Simulation summary

BiLi3 (space group P63/mmc, no. 194), (0001) face, thickness t = 12.7 Å / HSE06 / calculated band gap: 1.17 eV; vs observed: bulk BiLi3 (Fm-3m): band gap 0.7 eV (thermal gap)